Simulation summary

When Tl2Rh3S2 [R-3m] (after r2SCAN structural relaxation) is calculated with PBEsol, the ballistic conductance per area (across the (0001) plane) is 0.417 ×10¹⁵ S/m², the ballistic conductance per area (across the (10-10) plane) is 0.370 ×10¹⁵ S/m², the ballistic conductance per area (across the (11-20) plane) is 0.367 ×10¹⁵ S/m² and the ballistic conductance per area (across the (10-11) plane) is 0.390 ×10¹⁵ S/m².
We ran r2SCAN+rVV10 on a Ge atom (in GeH3; bonded to 3 H, and to 3 Cu of the surface) of reacted GeH4 (split into GeH3 (on Cu) and H (on Cu)) on pristine Cu(111) (θ = 1.14 nm⁻²) (remark: other products may be lower) and found that its shortest bond length Ge-H is 1.53 Å, its longest bond length Ge-H is 1.65 Å, its shortest bond length Ge-Cu (to the surface) is 2.44 Å, its longest bond length Ge-Cu (to the surface) is 2.56 Å and its height above the adsorbate-free surface's top heavy atom is 2.1 Å.
We ran ωB97X-D3(BJ) on NH3 oxidative addition at the (acac)Rh fragment to form (acac)RhH(NH2) in the gas phase (acac: acetylacetonate) and found that its N-H distance (broken bond, in the product) is 2.30 Å, its N-H Mayer bond order (broken bond, in the product) is 0.07, its Rh-N distance (new bond in the product) is 1.87 Å, its Rh-N Mayer bond order (new bond in the product) is 1.13, its Rh-H distance (new bond in the product) is 1.50 Å and its Rh-H Mayer bond order (new bond in the product) is 0.95.
We ran r²SCAN on an In atom (bonded to 5 O at 2.08 to 2.27 Å) in low-density amorphous structure of InGaZnO4 at 4.75 grams per cubic centimetre (undefected host, quenched structure no. 8) (remark: such values missed their lab check, which had only other elements; a learned potential made the glass) and found that its quadrupole coupling C_Q of ¹¹⁵In is -157 MHz and its field-gradient asymmetry η is 0.59.
When fluorine at the phosphorus position in zinc-blende gallium phosphide [F-43m] is calculated with G0W0@r2SCAN + r2SCAN relaxation energies (remark: not converged with the cell's size; not checked against measurements), the transition level above valence band (+2/0) is 0.88 eV.
When bis(cyclopentadienyl)dihydridomolybdenum adsorbed on a full inhibitor layer of (dimethylamino)trimethylsilane (bound by SiMe3(NMe2) → SiC5H14N* + ½ H2; 2.0 per nm²) on bare W(110) surface (1.48 nm² surface unit cell) is calculated with transition-state theory on optB88-vdW//r2SCAN+rVV10 (remark: not checked against measurements; with estimated vibrations), the Arrhenius activation energy of molecular desorption (250 °C) is 0.67 eV, the log10 of the rate constant of molecular desorption in s⁻¹ (150 °C) is 9.0, the log10 of the rate constant of molecular desorption in s⁻¹ (250 °C) is 10.6 and the log10 of the rate constant of molecular desorption in s⁻¹ (350 °C) is 11.6.
We ran RPBE//PBE0-D3(BJ) on the gas-phase reaction CF3CHO → CF2CO + HF (remark: not checked against measurements) and found that its reaction enthalpy at 298 K is 150.6 kJ/mol.
When the reaction Zn* + 2 Hacac(g) → Zn vacancy holding 2 H + Zn(acac)2(g) at a top Zn atom (originally bonded to 3 O) on clean w-ZnO(10-10) (surface unit cell of 1.34 nm²) is calculated with RPBE//r2SCAN+rVV10 (remark: r2SCAN+rVV10 missed its lab check on which materials etch), the overall reaction energy per atom removed is -0.91 eV.
We ran HSE06//r2SCAN+rVV10 on the reaction O(surface) + Br2(g) → 2 Br(surface) + 1/2 O2(g) on bromine-modified amorphous HfO2 (bare starting surface, 0.8 substitutions/nm², each replacing one O with 2 Br) (surface unit cell of 1.20 nm²) (remark: not checked against measurements; one patch of a glass that a learned potential made) and found that its mean reaction energy (from zero up to this coverage) is -1.01 eV.
We ran r2SCAN+rVV10 on a pseudomorphically strained Zr thin film on an adsorbate-free Ti-terminated TiN(111) substrate (3-layer film) (remark: the slab's magnetism may be an artefact) and found that its work function is 4.42 eV, its shortest distance from the first layer to substrate Ti is 3.05 Å, its magnitude of the top layer's Hirshfeld spin moment per atom is 0.52 μB and its top layer's d-band centre relative to the Fermi level is 1.64 eV.
When a Ga atom (with a share of the trapped electrons; neighbours O at 1.86, 1.90 and 1.98 Å; nearest metal Ga at 2.36 Å; 3.91 Å from the defect) at an O vacancy holding one H (charge -1; as H on metal; the missing O was bonded to 3 Ga; nearest metals Ga at 1.6 Å, Ga at 1.9 Å, Ga at 2.4 Å, Ga at 3.2 Å and Ga at 3.5 Å) in amorphous Ga2O3 is calculated with HSE06 ΔSCF on r2SCAN geometries (remark: not checked against measurements; a learned potential made the glass; metals trap two of the electrons, and in HSE06 such forms are almost never as stable as charge +1; without the cell's charged background, about 0.2 eV higher per unit of positive charge), the core-level Ga 2p binding-energy shift (relative to its element's mean in the defect-free film) is -0.30 eV.
We ran r2SCAN with HSE06 band edges on phosphorus at the oxygen position in rock-salt magnesium oxide (at the chemical-potential limit giving the lowest formation energy, Δμ(P) = -0.18 eV, Δμ(O) = -4.7 eV (elemental references)) (remark: an unsure finite-size correction; not checked against measurements) and found that its formation energy with Fermi level at valence band top (charge +5) is -3.47 eV, its formation energy with Fermi level at valence band top (charge +4) is -1.65 eV and its formation energy with Fermi level at valence band top (charge +3) is -0.28 eV.